{"formula": "MoO2Cl2 adsorbed on silicon (100)-(2×1) with one OH and one H on every dimer, the OH groups lined up on the same side of the row", "case": "coverage 0.85 per nm², intact", "xc": "rev-vdW-DF2//r2SCAN+rVV10", "remark": "not checked against measurements; at best metastable, as a reacted form is lower in r2SCAN+rVV10", "adsorption energy (negative if bound) [eV]": -0.83}